DFT results

Q: What does r2SCAN+rVV10 give for one N2 molecule in vitreous MgSiO$_{3}$ (at one cell's bottleneck, in a ring of 3 Mg, 3 Si and 6 O atoms, centred 1.32 Å from the nearest atom of the undisturbed glass, closest contact N to Mg 2.33 Å, at the transition state) (remark: a learned potential made the glass; bonds of the glass change; a lower path may be missing; the top is approximate, as no saddle converged)?
A: The atoms-in-molecules (AIM) net molecular charge is -0.10 e, the separation of the bonded atoms in the molecule is 1.116 Å, the maximum atomic displacement of the glass is 1.24 Å and the distortion energy of the glass matrix is 2.37 eV.

Task: estimate the r2SCAN+rVV10 result for one N2 molecule in amorphous SnO2 (at one cell's bottleneck, in a ring of 6 Sn and 6 O atoms, centred 1.32 Å from the nearest atom of the undisturbed glass, closest contact N to O 2.26 Å, at the transition state) (remark: a learned potential made the glass; bonds of the glass change; for the intact gas, which may also react with the glass; a lower path may be missing).
Answer: atoms-in-molecules (AIM) net molecular charge -0.15 e, separation of the bonded atoms in the molecule 1.122 Å, maximum atomic displacement of the glass 1.49 Å, distortion energy of the glass matrix 3.20 eV and ΔE$_{strain}$ remaining in the host after gas removal 0.10 eV

Q: What does r2SCAN+rVV10 give for one CH4 molecule in vitreous As$_{2}$Se$_{3}$ (at one cell's lowest site, centred 2.72 Å from the nearest atom of the undisturbed glass, closest contact H to Se 3.02 Å, at rest) (remark: a learned potential made the glass)?
A: The atoms-in-molecules (AIM) net molecular charge is -0.04 e, the bond length (maximum over the molecule's bonds) is 1.094 Å, the maximum atomic displacement of the glass is 2.82 Å, the distortion energy of the glass matrix is 0.08 eV and the ΔE$_{strain}$ remaining in the host after gas removal is 0.07 eV.

Task: estimate the r2SCAN+rVV10 result for one H2O molecule in vitreous GeSe$_{2}$ (at one cell's bottleneck, centred 2.47 Å from the nearest atom of the undisturbed glass, closest contact H to Se 2.38 Å, at the transition state) (remark: a learned potential made the glass; bonds of the glass change; a lower path may be missing; the top is approximate, as no saddle converged).
Answer: atoms-in-molecules (AIM) net molecular charge -0.06 e, bond length (maximum over the molecule's bonds) 0.975 Å, maximum atomic displacement of the glass 0.93 Å and distortion energy of the glass matrix 0.35 eV